With hybrid DFT (HSE06), we obtain for intermetallic Cr<sub>2</sub>Cu<sub>5</sub>Ni (space group I4/mmm) a net magnetic moment μ of 1.17 Bohr magnetons per atom.
With AM05, we obtain for Mg4MnCd3S4Te4 (space group Cm) a net magnetic moment μ of 0.31 Bohr magnetons per atom.
With r2SCAN+D3(BJ), we obtain for VBr3 (space group C2/m) (spins alternating (001) planes) a net magnetic moment μ of 0.00 Bohr magnetons per atom.
With DFT (PBEsol), we obtain for CaMnAsH (space group P4/nmm) a net magnetic moment μ of 0.41 Bohr magnetons per atom.